DFT results

Q: What does rev-vdW-DF2 give for monoclinic Cd₈SeSTe₆ (Pm) (remark: doubtful: it includes the strain energy of another functional's geometry)?
A: The ΔH_mix relative to Cd₄STe₃ (R3m) and Cd₄SeTe₃ (R3m) is -0.481 meV per atom.